AFQMC run on In2CS in P-4m2 finished: cohesive energy = 3.880 eV/atom
PET-MAD-S 1.6+D3(BJ) (machine-learned potential) run on YInSe3 in R3c finished: formation energy = -1.39 eV/atom
r2SCAN-L run on tetragonal TaCuZn2 in P4mm, Hg-on-Zn substitution (next to 4 Ta and 8 Zn), 1 out of 16 (remark: doubtful: it includes the strain energy of another functional's geometry) finished: substitution energy = 0.98 eV
hybrid DFT (HSE06) run on monoclinic ordered LiAlSe0.5S1.5 in C2 finished: energy of mixing from LiAlS2 and LiAlSe2 in the I-42d structure = 3.991 meV/atom